TiZrO4(100) surface [P-421m] (4.7 Å thick film) was studied in DFT (LDA), where its ionization energy equals 8.0 eV. Within N12-SX, the (100) surface of BaMgAsF [P4/nmm] (8.7 Å film) is found to have an ionization energy of 3.8 eV. Within DFT-HSE06, CoCaTeO5(110) surface [C2/c] (10.1 Å thick film) is found to have an ionization energy of 6.1 eV. NbGaO4(110) surface [I41md] (9.3 Å thick film) was studied in DFT-HSE06, where its ionization energy equals 9.0 eV. Sn2Pb3Se5(001) surface [Immm] (10.7 Å thick film) was studied in GAM, where its ionization energy equals 4.6 eV. Within sX-LDA, a (110) slab of AgBSe2 (slab thickness of about 8 Å, indexed in the ordered cell, Se atoms nearest the surface replaced with S) is found to have an ionization energy of 6.2 eV. A Si-for-Bi substitution (Si_Bi) in a sheet of BiSrSe2F (on 1 of 4 sublattice sites) was studied in r2SCAN+rVV10 (remark: doubtful), where its ionization energy equals 4.7 eV. Within DFT (LDA), Zn6S5Se(10-10) surface [P31m] (5.7 Å thick film) is found to have an ionization energy of 6.2 eV.